DFT results

Calculations on an O atom (bonded to 2 Ga and 2 Zn; 3.68 Å from the defect) at an O vacancy holding one H (charge +1; as H on metal; the missing O was bonded to 2 Ga and 1 Zn; nearest metals Zn at 1.9 Å, Ga at 2.0 Å, Ga at 2.5 Å, Ga at 3.1 Å and Ga at 3.2 Å) in amorphous Ga-Zn mixed oxide with a molar Ga-to-Zn ratio of 2:1 with DFT (r2SCAN) (remark: such values missed their lab check; a learned potential made the glass) yield a quadrupole coupling C_Q of ¹⁷O of 1.66 MHz and a field-gradient asymmetry η of 0.56. Calculations on an O atom (bonded to 3 In and 1 Zn; 3.64 Å from the defect) at interstitial H (charge +1; as a hydroxyl; nearest metals In at 2.5 Å, In at 2.5 Å, Ga at 2.5 Å, Ga at 2.5 Å and In at 2.9 Å) in amorphous phase of In-Ga-Zn-O with 2:1:1 cation stoichiometry with DFT (r2SCAN) (remark: such values missed their lab check; a learned potential made the glass) yield a quadrupole coupling C_Q of ¹⁷O of -2.23 MHz and a field-gradient asymmetry η of 0.44. With LAK on r2SCAN geometries, we obtain for an O atom (bonded to 2 Ga and 2 Zn; 3.35 Å from the defect) at an O vacancy (charge 0; the missing O was bonded to 2 Ga and 1 Zn; nearest metals Ga at 1.4 Å, Zn at 1.8 Å, Ga at 2.0 Å, Zn at 3.1 Å and Zn at 3.2 Å) in amorphous Ga-Zn mixed oxide with a molar Ga-to-Zn ratio of 1:1 (remark: such values missed their lab check; a learned potential made the glass) a quadrupole coupling C_Q of ¹⁷O of 3.46 MHz. With LAK on r2SCAN geometries, we obtain for an O atom (bonded to 2 In and 1 Ga; 3.76 Å from the defect) at an O vacancy with one H 2.7 Å away (charge -1; as H on metal; the missing O was bonded to 1 In, 1 Ga and 1 Zn; the metals nearest to the vacant site are In at 1.3 Å, Ga at 1.6 Å, Zn at 2.7 Å, In at 3.1 Å and Ga at 3.4 Å) in amorphous InGaZnO4 (cooled at 270 K/ps) (remark: such values missed their lab check; a learned potential made the glass; metals trap two of the electrons, and in HSE06 such forms are almost never as stable as charge +1) a quadrupole coupling C_Q of ¹⁷O of 4.32 MHz. With DFT (r2SCAN), we obtain for an O atom (bonded to 3 Ga; 2.71 Å from the defect) at interstitial H (charge +1; as a hydroxyl; nearest metals Ga at 2.4 Å, Ga at 2.5 Å, In at 2.6 Å, Ga at 2.9 Å and In at 3.3 Å) in amorphous In-Ga mixed oxide with a molar In-to-Ga ratio of 1:2 (remark: such values missed their lab check; a learned potential made the glass; includes a lasting rearrangement of the glass) a quadrupole coupling C_Q of ¹⁷O of 5.03 MHz and a field-gradient asymmetry η of 0.81. With HSE06 on r2SCAN geometries, we obtain for an O atom (bonded to 2 In and 1 Ga; 2.87 Å from the defect) at interstitial H (charge -1; as H on metal; nearest metals Ga at 1.5 Å, Ga at 2.7 Å, Ga at 2.9 Å, In at 3.2 Å and Ga at 3.3 Å) in amorphous In-Ga mixed oxide with a molar In-to-Ga ratio of 1:5 (remark: such values missed their lab check; a learned potential made the glass; usually not the lowest form at this charge; includes a lasting rearrangement of the glass) a quadrupole coupling C_Q of ¹⁷O of 4.95 MHz. Calculations on an O atom (bonded to 3 Ga at 1.90 to 1.98 Å) in amorphous Ga-Zn mixed oxide with a molar Ga-to-Zn ratio of 5:1 (undefected host, quenched structure no. 6) with LAK on r2SCAN geometries (remark: such values missed their lab check; a learned potential made the glass) yield a quadrupole coupling C_Q of ¹⁷O of 3.19 MHz. With LAK on r2SCAN geometries, we obtain for an O atom (bonded to 3 Ga; 3.36 Å from the defect) at interstitial H (charge -1; as a hydroxyl; nearest metals Ga at 2.4 Å, Ga at 2.6 Å, Ga at 3.0 Å, Ga at 3.4 Å and Ga at 3.4 Å) in amorphous Ga2O3 (remark: such values missed their lab check; a learned potential made the glass; metals trap two of the electrons; includes a lasting rearrangement of the glass) a quadrupole coupling C_Q of ¹⁷O of 4.61 MHz. Calculations on an O atom (bonded to 1 Ga and 2 Zn at 1.79 to 1.97 Å) in amorphous phase of In-Ga-Zn-O with 2:3:1 cation stoichiometry (undefected host, quenched structure no. 4) with r2SCAN with semicore states (remark: such values missed their lab check; a learned potential made the glass) yield a quadrupole coupling C_Q of ¹⁷O of 5.50 MHz. With DFT (r2SCAN), we obtain for an O atom (bonded to 1 In and 3 Zn; 2.48 Å from the defect) at interstitial H (charge -1; as H on metal; nearest metals Zn at 1.6 Å, Zn at 1.7 Å, Zn at 2.7 Å, In at 2.9 Å and Zn at 3.2 Å) in amorphous In-Zn mixed oxide with a molar In-to-Zn ratio of 1:3 (remark: such values missed their lab check; a learned potential made the glass; usually not the lowest form at this charge; includes a lasting rearrangement of the glass) a quadrupole coupling C_Q of ¹⁷O of -1.37 MHz and a field-gradient asymmetry η of 0.89. Calculations on an O atom (bonded to 2 In, 1 Ga and 1 Zn; 2.79 Å from the defect) at an O vacancy holding one H (charge -1; as H on metal; the missing O was bonded to 2 In and 1 Ga; nearest metals Zn at 1.6 Å, Ga at 1.7 Å, In at 2.3 Å, In at 2.5 Å and In at 3.7 Å) in amorphous In-Ga-Zn oxide (In:Ga:Zn = 1:2:1) with HSE06 on r2SCAN geometries (remark: such values missed their lab check; a learned potential made the glass; metals trap two of the electrons, and in HSE06 such forms are almost never as stable as charge +1) yield a quadrupole coupling C_Q of ¹⁷O of -4.44 MHz. With DFT (r2SCAN), we obtain for an O atom (bonded to 4 Zn; 3.41 Å from the defect) (the lower in coupling of 2 such) at interstitial H (charge +1; as a hydroxyl; nearest metals Zn at 2.2 Å, Zn at 2.4 Å, Zn at 2.6 Å, Zn at 2.7 Å and In at 2.8 Å) in amorphous In-Zn mixed oxide with a molar In-to-Zn ratio of 1:5 (remark: such values missed their lab check; a learned potential made the glass) a quadrupole coupling C_Q of ¹⁷O of -0.99 MHz and a field-gradient asymmetry η of 0.61. Calculations on an O atom (bonded to 2 In and 2 Zn; 3.30 Å from the defect) at an O vacancy (charge 0; the missing O was bonded to 2 In and 2 Zn; nearest metals In at 1.5 Å, Zn at 1.9 Å, Zn at 2.4 Å, In at 2.5 Å and Zn at 2.9 Å) in amorphous In-Zn mixed oxide with a molar In-to-Zn ratio of 1:2 with LAK on r2SCAN geometries (remark: such values missed their lab check; a learned potential made the glass; includes a lasting rearrangement of the glass) yield a quadrupole coupling C_Q of ¹⁷O of 1.81 MHz. Calculations on an O atom (bonded to 1 In, 1 Ga and 1 Zn; 2.84 Å from the defect) at interstitial H (charge -1; as H on metal; nearest metals Zn at 1.6 Å, Zn at 1.7 Å, Ga at 3.0 Å, Ga at 3.1 Å and Zn at 3.6 Å) in amorphous In-Ga-Zn oxide (In:Ga:Zn = 1:1:4) with HSE06 on r2SCAN geometries (remark: such values missed their lab check; a learned potential made the glass; usually not the lowest form at this charge) yield a quadrupole coupling C_Q of ¹⁷O of 4.50 MHz. Calculations on an O atom (bonded to 4 In at 2.16 to 2.25 Å) in amorphous phase of In-Ga-Zn-O with 3:2:1 cation stoichiometry (undefected host, quenched structure no. 4) with LAK on r2SCAN geometries (remark: such values missed their lab check; a learned potential made the glass) yield a quadrupole coupling C_Q of ¹⁷O of 2.94 MHz. With HSE06 on r2SCAN geometries, we obtain for an O atom (bonded to 4 In; 3.41 Å from the defect) at interstitial H (charge -1; as a hydroxyl; nearest metals In at 2.6 Å, In at 2.8 Å, In at 2.8 Å, In at 2.8 Å and In at 2.8 Å) in amorphous In-Zn mixed oxide with a molar In-to-Zn ratio of 5:1 (remark: such values missed their lab check; a learned potential made the glass; it may ionize in a larger cell; metals trap two of the electrons, and in HSE06 such forms are almost never as stable as charge +1; includes a lasting rearrangement of the glass) a quadrupole coupling C_Q of ¹⁷O of 1.41 MHz. With LAK on r2SCAN geometries, we obtain for an O atom (bonded to 1 In, 1 Ga and 1 Zn at 1.85 to 2.13 Å) in amorphous phase of In-Ga-Zn-O with 4:1:1 cation stoichiometry (undefected host, quenched structure no. 6) (remark: such values missed their lab check; a learned potential made the glass) a quadrupole coupling C_Q of ¹⁷O of 3.96 MHz. Calculations on an O atom (of a hydroxyl; neighbours Zn at 1.96 Å (which has 4 O), In at 2.12 Å (6 O); H at 0.990 Å; 0.99 Å from the defect) at interstitial H (charge -1; as a hydroxyl; nearest metals In at 2.5 Å, Zn at 2.5 Å, In at 2.6 Å, In at 2.7 Å and In at 3.0 Å) in amorphous In-Zn mixed oxide with a molar In-to-Zn ratio of 2:1 with HSE06 on r2SCAN geometries (remark: such values missed their lab check; a learned potential made the glass; it may ionize in a larger cell; metals trap two of the electrons, and in HSE06 such forms are almost never as stable as charge +1; the sign means little, as η is near 1) yield a quadrupole coupling C_Q of ¹⁷O of -4.10 MHz and a field-gradient asymmetry η of 0.96. Calculations on an O atom (bonded to 1 In and 2 Zn; to 2 In and 1 Zn without the defect; 3.25 Å from the defect) at an O vacancy with one H 3.2 Å away (charge -1; as H on metal; the missing O was bonded to 1 In, 1 Ga and 2 Zn; the metals nearest to the vacant site are Ga at 1.5 Å, In at 1.9 Å, Zn at 2.2 Å, In at 3.0 Å and In at 3.6 Å) in amorphous phase of In-Ga-Zn-O with 2:1:2 cation stoichiometry with HSE06 on r2SCAN geometries (remark: such values missed their lab check; a learned potential made the glass; metals trap two of the electrons, and in HSE06 such forms are almost never as stable as charge +1) yield a quadrupole coupling C_Q of ¹⁷O of -2.58 MHz. Calculations on an O atom (bonded to 2 Ga and 1 Zn; 2.85 Å from the defect) at interstitial H (charge +1; as a hydroxyl; nearest metals Ga at 2.5 Å, In at 2.6 Å, In at 2.7 Å, Ga at 2.9 Å and Zn at 3.0 Å) in amorphous phase of In-Ga-Zn-O with 1:1:2 cation stoichiometry with LAK on r2SCAN geometries (remark: such values missed their lab check; a learned potential made the glass) yield a quadrupole coupling C_Q of ¹⁷O of 3.72 MHz. With HSE06 on r2SCAN geometries, we obtain for an O atom (of a hydroxyl; neighbours In at 2.15 Å (which has 6 O), In at 2.16 Å (6 O); H at 0.969 Å; 0.97 Å from the defect) at interstitial H (charge +1; as a hydroxyl; nearest metals In at 2.5 Å, In at 2.6 Å, In at 2.8 Å, Ga at 2.9 Å and In at 3.0 Å) in amorphous In-Ga mixed oxide with a molar In-to-Ga ratio of 2:1 (remark: such values missed their lab check; a learned potential made the glass; includes a lasting rearrangement of the glass) a quadrupole coupling C_Q of ¹⁷O of -6.75 MHz and a field-gradient asymmetry η of 0.57. Calculations on an O atom (bonded to 2 Ga and 1 Zn; 3.62 Å from the defect) at an O vacancy (charge 0; the missing O was bonded to 1 Ga and 3 Zn; nearest metals Ga at 1.4 Å, Zn at 2.0 Å, Zn at 2.4 Å, Zn at 2.5 Å and Ga at 3.4 Å) in amorphous Ga-Zn mixed oxide with a molar Ga-to-Zn ratio of 1:2 with DFT (r2SCAN) (remark: such values missed their lab check; a learned potential made the glass; includes a lasting rearrangement of the glass) yield a quadrupole coupling C_Q of ¹⁷O of 5.05 MHz and a field-gradient asymmetry η of 0.70. Calculations on an O atom (bonded to 4 Zn; 3.12 Å from the defect) at an O vacancy holding two H (charge 0; as two H on metals; the missing O was bonded to 4 Zn; nearest metals Zn at 2.0 Å, Zn at 2.1 Å, Zn at 2.4 Å, Zn at 2.8 Å and Zn at 2.9 Å) in amorphous Ga-Zn mixed oxide with a molar Ga-to-Zn ratio of 1:5 with LAK on r2SCAN geometries (remark: such values missed their lab check; a learned potential made the glass; includes a lasting rearrangement of the glass) yield a quadrupole coupling C_Q of ¹⁷O of -2.40 MHz. With LAK on r2SCAN geometries, we obtain for an O atom (neighbours Zn at 1.93 Å (which has 4 O), Zn at 1.94 Å (3 O), Zn at 2.15 Å (4 O), In at 2.22 Å (5 O); 2.66 Å from the defect) at an O vacancy holding one H (charge +1; as H on metal; the missing O was bonded to 1 In and 3 Zn; nearest metals In at 1.8 Å, Zn at 2.1 Å, Zn at 2.3 Å, Zn at 3.1 Å and Zn at 3.3 Å) in amorphous In-Zn mixed oxide with a molar In-to-Zn ratio of 1:1 (remark: such values missed their lab check; a learned potential made the glass; includes a lasting rearrangement of the glass) a quadrupole coupling C_Q of ¹⁷O of -3.27 MHz and a field-gradient asymmetry η of 0.54. With LAK on r2SCAN geometries, we obtain for an O atom (bonded to 1 In and 2 Ga; 2.85 Å from the defect) at interstitial H (charge -1; as H on metal; nearest metals Ga at 1.6 Å, Ga at 2.1 Å, In at 3.1 Å, Ga at 3.3 Å and Ga at 3.4 Å) in amorphous In-Ga-Zn oxide (In:Ga:Zn = 1:4:1) (remark: such values missed their lab check; a learned potential made the glass; usually not the lowest form at this charge; includes a lasting rearrangement of the glass) a quadrupole coupling C_Q of ¹⁷O of 4.88 MHz. Calculations on an O atom (bonded to 3 In at 2.06 to 2.11 Å) in amorphous phase of In-Ga-Zn-O with 5:1:6 cation stoichiometry (undefected host, quenched structure no. 6) with r2SCAN with semicore states (remark: such values missed their lab check; a learned potential made the glass) yield a quadrupole coupling C_Q of ¹⁷O of 4.89 MHz.